Computed values

BaPd5 [P6/mmm, No. 191] by r²SCAN → formation energy -0.4 eV/atom
CsKMg(CO3)2 [R-3m] by HSE06+D3 → formation energy -2.0 eV/atom
Ca2PtGe3 [Pmm2] by r²SCAN → formation energy -0.8 eV/atom
EuAlGeH [P3m1, No. 156] by r²SCAN → formation energy -0.6 eV/atom
Pr4O4S3 [Amm2] by HSE → formation energy -2.9 eV/atom
BaIr4Al4 [P4/nmm, No. 129] by r²SCAN → formation energy -0.9 eV/atom
Ca3GeO5 [Pmn21] by r²SCAN → formation energy -2.9 eV/atom
Y3PdAg2In3 [P-6, No. 174] by r²SCAN → formation energy -0.7 eV/atom
TlCuO [C2/m] by r²SCAN+rVV10 → formation energy -0.5 eV/atom
Cs2GaF5 [I4mm, No. 107] by r²SCAN → formation energy -3.0 eV/atom
NaLa [P-3m1, No. 164] by r²SCAN → formation energy 0.0 eV/atom
CeFe2Ge2 [I4/mmm, No. 139] by r²SCAN → formation energy -0.4 eV/atom
CoTaTe2 [P3m1, No. 156] by r²SCAN → formation energy -0.4 eV/atom
Rb4In2O3 [C2/m, No. 12] by optB86b-vdW → formation energy -1.2 eV/atom
zircon-type ScVO4 [I41/amd] by r²SCAN+rVV10 → formation energy -3.2 eV/atom
Li3BiO3 [P-3, No. 147] by r²SCAN+D4 → formation energy -1.8 eV/atom
Ni9Zn2B8 [C2/m, No. 12] by r²SCAN → formation energy -0.2 eV/atom
TiSi2N4 [P-3m1, No. 164] by r²SCAN+rVV10 → formation energy -1.4 eV/atom
Na4TiO4 [P-1] by r²SCAN → formation energy -2.3 eV/atom
AcNiGe2 [Pmmn, No. 59] by r²SCAN → formation energy -0.7 eV/atom
NaPdGe [P4/nmm] by r²SCAN+rVV10 → formation energy -0.4 eV/atom
Fe2TiSi [Fm-3m] by r²SCAN → formation energy -0.5 eV/atom
BAs [P63mc, No. 186] by r²SCAN → formation energy -0.1 eV/atom
Ti2CuAl5 [P4/mmm, No. 123] by r²SCAN → formation energy -0.4 eV/atom
Hf2TiSeS5 [R-3m, No. 166] by r²SCAN → formation energy -1.7 eV/atom
AcRuGe [I41md, No. 109] by r²SCAN → formation energy -0.5 eV/atom
Gd2RuPd [P4/mmm, No. 123] by r²SCAN → formation energy -0.6 eV/atom
BaAuGa3 [I4mm, No. 107] by r²SCAN → formation energy -0.6 eV/atom
half-Heusler HfRhSb by r²SCAN+D4 → formation energy -1.0 eV/atom
NaLi2 [P63/mmc] by r²SCAN → formation energy 0.0 eV/atom
Rh3Ga5Ge2 [I-43m] by r²SCAN → formation energy -0.5 eV/atom
NbIrPt [Imm2, No. 44] by r²SCAN → formation energy -0.6 eV/atom